Calculated properties

At the r2SCAN meta-GGA level, fluorite-type PtGa2 (space group #225) shows a (1/ρ)(dρ/dT) at 300 K of 0.35 % per K, a 77 K resistivity of 2.2 μΩ cm, a 300 K resistivity of a 8 nm line along the most conductive of the three axes of 21 μΩ cm, a current-weighted electron mean free path at 300 K of 8.0 nm, a Drude scattering time τ at 300 K of 6.3 fs and a κe (Wiedemann–Franz, 300 K) of 67 W/m-K.
According to r2SCAN meta-GGA, Ru4Al3B2 (space group #123) has a (1/ρ)(dρ/dT) at 300 K of 0.40 % per K, a 77 K resistivity of 2.0 μΩ cm, a 300 K resistivity of a 8 nm line along the most conductive of the three axes of 19 μΩ cm, a current-weighted electron mean free path at 300 K of 18 nm, a Drude scattering time τ at 300 K of 25 fs and a κe (Wiedemann–Franz, 300 K) of 43 W/m-K.
According to r2SCAN meta-GGA, Zr10Ga6N (space group #162) has a (1/ρ)(dρ/dT) at 300 K of 0.36 % per K, a 77 K resistivity of 31 μΩ cm, a 300 K resistivity of a 8 nm line along the most conductive of the three axes of 110 μΩ cm, a current-weighted electron mean free path at 300 K of 1.4 nm, a Drude scattering time τ at 300 K of 4.6 fs and a κe (Wiedemann–Franz, 300 K) of 4.2 W/m-K.
At the r2SCAN meta-GGA level, PrAuIn (space group #189) shows a (1/ρ)(dρ/dT) at 300 K of 0.34 % per K, a 77 K resistivity of 11 μΩ cm, a 300 K resistivity of a 8 nm line along the most conductive of the three axes of 34 μΩ cm, a current-weighted electron mean free path at 300 K of 6.1 nm, a Drude scattering time τ at 300 K of 11 fs and a κe (Wiedemann–Franz, 300 K) of 15 W/m-K.
According to r2SCAN meta-GGA, Nb4NiSi (space group #124) has a (1/ρ)(dρ/dT) at 300 K of 0.37 % per K, a 77 K resistivity of 13 μΩ cm, a 300 K resistivity of a 8 nm line along the most conductive of the three axes of 67 μΩ cm, a current-weighted electron mean free path at 300 K of 2.0 nm, a Drude scattering time τ at 300 K of 6.9 fs and a κe (Wiedemann–Franz, 300 K) of 7.9 W/m-K.
According to r2SCAN meta-GGA, Sc4Bi3Se (space group #65) has a (1/ρ)(dρ/dT) at 300 K of 0.36 % per K, a 77 K resistivity of 5.1 μΩ cm, a 300 K resistivity of a 8 nm line along the most conductive of the three axes of 49 μΩ cm, a current-weighted electron mean free path at 300 K of 8.4 nm, a Drude scattering time τ at 300 K of 15 fs and a κe (Wiedemann–Franz, 300 K) of 23 W/m-K.
At the r2SCAN meta-GGA level, CsCl-type YZn shows a (1/ρ)(dρ/dT) at 300 K of 0.35 % per K, a 77 K resistivity of 7.2 μΩ cm, a 300 K resistivity of a 8 nm line along the most conductive of the three axes of 52 μΩ cm, a current-weighted electron mean free path at 300 K of 3.1 nm, a Drude scattering time τ at 300 K of 6.2 fs and a κe (Wiedemann–Franz, 300 K) of 19 W/m-K.
At the r2SCAN meta-GGA level, Y8C3O (space group #166) shows a (1/ρ)(dρ/dT) at 300 K of 0.39 % per K, a 77 K resistivity of 5.6 μΩ cm, a 300 K resistivity of a 8 nm line along the most conductive of the three axes of 52 μΩ cm, a current-weighted electron mean free path at 300 K of 5.3 nm, a Drude scattering time τ at 300 K of 14 fs and a κe (Wiedemann–Franz, 300 K) of 16 W/m-K.